Simulation summary

HSE06@PBE run on In5Ga3Se6S2 in P3m1 finished: calculated band gap = 1.2 eV
DFT (LDA) run on ZnSnSeTe in Pm finished: bulk modulus = 21 GPa